DFT results

[r²SCAN+SOC] Hf₂NbTi₅Si₈ (Pmm2): density of electronic states g(E) within roughly 0.4 eV on either side of the Fermi level = 0.521 states/eV per atom
[DFT-PBE] HfZrNb₂O₈ (Pm), uniaxial strain ε = +1.5% along [001] (remark: doubtful): density of electronic states g(E) within roughly 0.4 eV on either side of the Fermi level = 0.419 states/eV per atom
[DFT-PBE] HfTaSi (Pnma): density of electronic states g(E) within roughly 0.4 eV on either side of the Fermi level = 0.502 states/eV per atom
[revPBE] TaNb₅N₆ (P6̄2m), +1.6% biaxial strain parallel to (0001), zero out-of-plane strain: density of electronic states g(E) within roughly 0.4 eV on either side of the Fermi level = 0.224 states/eV per atom, energy difference ΔE with respect to the unstrained lattice = 12.94 meV atom⁻¹, mean biaxial stress (tension positive) = 11.38 GPa
[DFT-PBEsol] TiNb₅N₆ (Cmmm): density of electronic states g(E) within roughly 0.4 eV on either side of the Fermi level = 0.473 states/eV per atom
[DFT-r2SCAN] CrB₂ (P6₃/mmc), under an applied pressure of 8 GPa: density of electronic states g(E) within roughly 0.4 eV on either side of the Fermi level = 0.323 states/eV per atom
[DFT-PBEsol] hexagonal FeGe, spin-paired calculation (remark: doubtful): density of electronic states g(E) within roughly 0.4 eV on either side of the Fermi level = 1.564 states/eV per atom
[DFT (LDA)] Nb₄CN₃ (P3m1): density of electronic states g(E) within roughly 0.4 eV on either side of the Fermi level = 0.406 states/eV per atom